Calculated properties

1. AlIr [Pm-3m], yttrium diffusion by exchange with a vacancy, substitutional on the Al site, paired with V_Al: DFT (r2SCAN) (remark: not checked against measurements; the ideal crystal is unstable in this method; activation energies built on it missed their lab check) migration barrier (in all three dimensions) 2.30 eV, top of the highest hop in which the guest moves (above the lowest guest-vacancy pair) 2.30 eV
2. 4H-silicon carbide, hydrogen-arsenic pair (H<sub>i</sub>–As<sub>Si</sub>), cubic-like Si lattice site (k), N↑ − N↓ = 1 at charge +1 and 0 at charge 0 (moments in μB), local-minimum but not lowest-energy structure at charge 0: hybrid DFT (HSE06) (remark: one charge is never the lowest (negative U); such energies were too low in their lab check) vertical emission energy if radiative (electron capture at charge +1) 1.20 eV, vertical photoionization energy (electron release from charge 0) 2.42 eV, vertical emission energy if radiative (hole capture at charge 0) 0.72 eV, vertical photoionization energy (hole release from charge +1) 1.95 eV
3. Al(CH<sub>3</sub>)<sub>3</sub> adsorbed on Al/Ni-terminated NiAl(110) precovered with 2.4 dmap per nm², 1.64 nm² cell, dmap: 1-dimethylamino-2-propoxide: RPBE//rev-vdW-DF2 (remark: the same calculation in rev-vdW-DF2 missed its lab check on clean surfaces; the layer has a lower arrangement that the search missed) adsorption energy (negative if bound) 0.27 eV
4. amorphous In-Ga-Zn oxide (In:Ga:Zn = 2:1:2), O atom (bonded to 1 Ga and 2 Zn; 1.93 Å from the defect) at an O vacancy (charge +2; the missing O was bonded to 1 In and 3 Zn; nearest metals Zn at 1.9 Å, Zn at 2.4 Å, Zn at 2.4 Å, In at 2.6 Å and Zn at 3.1 Å): DFT (r2SCAN) (remark: such values missed their lab check; a learned potential made the glass) quadrupole coupling C_Q of ¹⁷O 4.17 MHz, field-gradient asymmetry η 0.23
5. gaseous NbF2Cl2, name: dichlorodifluoroniobium: binary-encounter-Bethe (BEB) theory on G0W0 levels//ωB97X-D3(BJ) (remark: not checked against measurements) electron-impact ionization rate coefficient (Maxwellian electrons, kT = 2 eV) 2.4e-16 m³/s, electron-impact ionization rate coefficient (Maxwellian electrons, kT = 3 eV) 2.1e-15 m³/s, electron-impact ionization rate coefficient (Maxwellian electrons, kT = 5 eV) 1.5e-14 m³/s, electron-impact ionization rate coefficient (Maxwellian electrons, kT = 10 eV) 8.4e-14 m³/s
6. m-hafnia, magnesium-carbon pair (Mg<sub>Hf</sub>–C<sub>O</sub>), charge -1, spin 1/2, on the O site with 3 Hf at a mean 2.08 Å, about C1 symmetry, nucleus: Hf with 7 O at 2.03 to 2.23 Å, 3.08 Å from the atom with the most spin: hybrid DFT (HSE06) (remark: this charge is never the stable one) net spin on the atom (in its Voronoi cell) 0.014 electrons, net s spin on the atom (in its PAW sphere) 0.001 electrons, net p spin on the atom (in its PAW sphere) 0.001 electrons, net d spin on the atom (in its PAW sphere) 0.011 electrons
7. amorphous indium gallium zinc oxide with an atomic ratio of In:Ga:Zn = 1:4:1, O atom (bonded to 1 In and 2 Ga at 1.83 to 2.35 Å), melt-quench model no. 5, without defects: r2SCAN with semicore states (remark: such values missed their lab check; a learned potential made the glass; the sign means little, as η is near 1) quadrupole coupling C_Q of ¹⁷O -4.50 MHz
8. α-aluminum oxide, vacancy-calcium pair (V<sub>Al</sub>–Ca<sub>Al</sub>), charge -3, spin 1/2, about C1 symmetry, nucleus: Al with 6 O at 1.83 to 1.98 Å, 1.83 Å from the atom with the most spin: hybrid DFT (HSE06) (remark: the isotropic part lacks core polarization) principal ²⁷Al hyperfine value (smallest in size) -25.0 MHz, principal ²⁷Al hyperfine value (middle in size) -27.4 MHz, principal ²⁷Al hyperfine value (largest in size) -27.9 MHz
9. diamond-cubic germanium, silicon-arsenic pair (Si<sub>Ge</sub>–As<sub>Ge</sub>), at the experimental lattice parameters, charge state +1, C_3v symmetry: hybrid DFT (HSE06) mean distance from Si to 3 Ge neighbours (for the defect's Si, 64-site cell, one k-point) 2.412 Å
10. otherwise clean InN(11-20), reaction H2(g) + C2H5* → H* + C2H6(g) (exchange with a surface group; the molecule's H atom bonds to the surface group's C atom, and the rest of the molecule stays on the surface) at a surface In atom, a neighbouring N bears H, 1.40 nm² cell: r2SCAN+rVV10 (remark: not checked against measurements) adsorption energy before reaction (negative if bound) -0.14 eV, reaction energy (from the separated reactants to the separated products) -0.19 eV, reaction energy (from the separated reactants to the adsorbed products, before desorption) -0.60 eV, desorption energy of the gaseous product 0.41 eV
11. the reaction N2O* → N2* + O* on Ru(0001) precovered with 2.9 tmm per nm², 1.02 nm² cell, tmm: trimethylenemethane: RPBE//rev-vdW-DF2 (remark: not checked against measurements) reaction energy (each species adsorbed separately) -2.64 eV
12. Sc(OH)F(H<sub>2</sub>O)-NHSc(OH)<sub>2</sub>(H<sub>2</sub>O) + H<sub>2</sub>O<sub>2</sub>(aq) Sc-N bond-cleavage step without O-O scission, on a cluster model of ScN, pathway with the entering group first bound to the metal, at 1 M etchant with 3 more explicit waters: ωB97M-V/C-PCM//B3LYP-D4 (remark: this method missed its lab check; the metal has fewer neighbors than in many solids, so may react far more easily than its film; the metal may hold too few waters; ωB97M-V's barriers on metals are below measured ones; forms with a further bridge, which can be much lower, were left out) Gibbs energy barrier at 25 °C (largest rise from the reactants or any minimum reached first, even off the path) 51.7 kJ/mol, log10 of the Eyring rate per bond in s⁻¹ (25 °C, 1 mol/L of etchant) 3.7
13. cubic gallium antimonide, interstitial potassium atom (K<sub>i</sub>): r2SCAN+rVV10 with HSE06 band edges (remark: a lower state may be missing) highest stable charge 1 e, lowest stable charge 0.00 e
14. β-Si3N4(0001) with 6.0 NH2 and 6.0 NH per nm², reaction N-SiCl3* + NH2 → N-SiCl2(NH2)* + Cl (ligand's substitution by a radical; following N-H* + SiCl4 → N-SiCl3* + HCl; the grafted Si is bonded to one NH of the surface), 1.50 nm² cell: HSE06-D3(BJ)//r2SCAN+rVV10 with a ωB97M-V cluster correction (remark: not checked against measurements; its electronic state is in doubt) activation barrier (from the start of the path) 0.35 eV, transition-state energy (relative to the separated reactants) 0.07 eV
15. gaseous InCl(OtBu), name: (tert-butoxo)chloroindium: CCSD(T)//ωB97X-D3(BJ) (remark: not checked against measurements; the ion is at best metastable) adiabatic ionization energy 7.41 eV
16. wurtzite GaN [P63mc], Al on Ga's site next to Be on Ga's site, net spin 1 μB at charge 0 and 0 μB at charge -1: HISS (remark: such values missed their lab check) effective phonon energy (charge 0, along the 0/-1 configuration coordinate) 39 meV, relaxation energy (charge -1, from the geometry of charge 0) 1.26 eV, Huang Rhys factor (charge -1, from the geometry of charge 0) 25, effective phonon energy (charge -1, along the 0/-1 configuration coordinate) 48 meV, emission width at 0 K (electron capture at charge 0) 0.46 eV
17. 2H-aluminum nitride, yttrium-hafnium pair (Y<sub>Al</sub>–Hf<sub>Al</sub>), charge 0, spin 1/2, about C1 symmetry, nucleus: Y with 5 N at 2.16 to 2.99 Å, part of the defect, 3.1 Å from the atom with the most spin: hybrid DFT (HSE06) (remark: hardly checked against measurements for such a metal; the isotropic part lacks core polarization) isotropic ⁸⁹Y hyperfine coupling a -25.0 MHz, axial ⁸⁹Y hyperfine coupling b (A∥ = a + 2b) -11.0 MHz
18. rock-salt lead selenide, aluminum-on-lead substitution (Al<sub>Pb</sub>): r2SCAN+rVV10 with HSE06 band edges + a hydrogenic model with r2SCAN's band mass (remark: spin-orbit coupling matters here, and is left out; this method missed its lab check) transition level above valence band (+1/0) 0.72 eV, transition level below conduction band (+1/0) 0.00 eV
19. phosphorus outdiffusion at silicon-terminated tetragonal MoSi<sub>2</sub>(112), 1.2 P atoms/nm², from the most stable subsurface site within 2.15 Å of the surface to the most stable surface site: RPBE on rescaled rev-vdW-DF2 geometries (remark: not checked against measurements; a host atom moved far off its site; metastable, as a structure with a displaced host atom lies over 1 eV lower; the saddle leads to a state with a displaced host atom) overall barrier (without zero-point energy) 0.07 eV
20. quartz-type germania, yttrium-fluorine pair (Y<sub>Ge</sub>–F<sub>O</sub>), most favourable atomic arrangement for each defect charge: DFT (r2SCAN) (remark: not checked against measurements) lowest principal value of the elastic dipole (positive if it expands the crystal) (charge 0) 1.3 eV, middle principal value of the elastic dipole (positive if it expands the crystal) (charge 0) 4.9 eV, highest principal value of the elastic dipole (positive if it expands the crystal) (charge 0) 7.1 eV
21. NH<sub>2</sub>-terminated α-cristobalite SiO<sub>2</sub>(101) at 4.9 NH<sub>2</sub> nm⁻², etch step (*O)2SiF2 + HF(g) → (*O)SiF3 + *OH (HF breaking the Si-O back bond, with a neighbouring group of the surface as the proton's relay; once the site has reacted with 1 HF), simulation cell of 1.63 nm²: HSE06-D3(BJ)//r2SCAN+rVV10 with a ωB97M-V cluster correction (remark: r2SCAN+rVV10 missed its lab check on barriers; the surface is metastable, as it has a lower form) activation barrier (from the adsorbed state) 0.78 eV, transition-state energy (relative to the separated reactants) 0.22 eV, reverse barrier 0.65 eV
22. O_i point defect near the interface of a-Al<sub>2</sub>O<sub>3</sub> on a-InGa<sub>3</sub>Zn<sub>2</sub>O<sub>8</sub>, interface 1, 4.4 Å into a-InGa<sub>3</sub>Zn<sub>2</sub>O<sub>8</sub>, charge +2: bonded to 1 In + 2 O, charge -2: bonded to 1 Ga + 1 In + 1 Zn: hybrid DFT (HSE06) (remark: one site in one model; its depth differs with its charge) net spin moment (charge state +2) 0.00 μB, length of the O atom's shortest bond, to O (charge state +2) 1.392 Å, intrinsic atomic orbital (IAO) charge of the O atom (charge state +2) -0.01 e
23. decomposition of adsorbed HCN to adsorbed CH and adsorbed N on silicon-terminated tetragonal WSi<sub>2</sub>(112) with 12.1 preadsorbed nitrogen atoms per square nanometer, in-plane cell area 1.24 nm²: harmonic transition-state theory on r2SCAN+rVV10//rev-vdW-DF2 (remark: the same calculation in rev-vdW-DF2 missed its lab check on clean surfaces' barriers; the surface itself rearranges; the layer rearranges into a lower form than its reference; the layer has a lower arrangement that the search missed; the barrier may be too high, as the path starts above the reactants' lowest state; the saddle has no imaginary mode on a rigid slab; counts from the reactant's rearranged layer; the top may be too high, as its layer is in a higher form than the reactant's; may include a further rebuilding of the surface; a lower path, on which other bonds change too, may exist; the barrier may be too low, as DFT didn't follow the whole path) log10 of the forward rate constant in s⁻¹ (200 °C) -7.6, log10 of the forward rate constant in s⁻¹ (300 °C) -4.0, log10 of the forward rate constant in s⁻¹ (400 °C) -1.5
24. melt-quenched amorphous InGaZnO<sub>4</sub> (quench rate 270 K/ps), In atom (neighbours O at 2.04, 2.07, 2.10, 2.19 and 2.45 Å; nearest metal Zn at 2.87 Å; 6.17 Å from the defect) at an O vacancy holding one H (charge 0; as H on metal; the missing O was bonded to 2 In and 1 Zn; nearest metals In at 2.0 Å, Zn at 2.1 Å, In at 2.6 Å, Ga at 3.2 Å and Ga at 3.3 Å): HSE06 on r2SCAN geometries (remark: not checked against measurements; a learned potential made the glass; it may ionize in a larger cell; this method's Ga and In couplings were 30 to 70% too small in two measured radicals; the isotropic part lacks core polarization; this form is never the stable one in HSE06) isotropic ¹¹⁵In hyperfine coupling 194 MHz, principal ¹¹⁵In hyperfine value (smallest in size) 191 MHz, principal ¹¹⁵In hyperfine value (middle in size) 191 MHz, principal ¹¹⁵In hyperfine value (largest in size) 200 MHz